Calculated properties

Within r2SCAN on r2SCAN+rVV10 geometries, a freestanding HfO₂ membrane with (111) faces and 5 cation layers, derived from the polar oIII polymorph (Pca2_1) (polar axis along c, 1 O per surface replaced by 2 F each, per 45 Å² cell) (remark: not checked against measurements) is found to have an energy of the crystal that it was cut from relative to the bulk monoclinic (P21/c) phase of 61.7 meV per cation and a vacuum level at the polarization's positive face minus that at its negative face of -2.34 eV.